DFT results

Cd6 S2 Se1 Te3 (space group P31m) was studied in HSEsol (remark: doubtful: it includes the strain energy of another functional's geometry), where its energy of mixing from Cd2STe and Cd2SeTe in the P3m1 structure equals -1.092 meV/atom.

Cd6 S1 Se2 Te3 (space group P31m) was studied in HSEsol (remark: doubtful: it includes the strain energy of another functional's geometry), where its energy of mixing from Cd2STe and Cd2SeTe in the P3m1 structure equals -1.132 meV/atom.

Within HSE, ordered CdSe$_{0.25}$S$_{0.25}$Te$_{0.5}$ (space group Pm) (remark: doubtful: it includes the strain energy of another functional's geometry) is found to have an energy of mixing from Cd2STe and Cd2SeTe in the P3m1 structure of -0.387 meV/atom.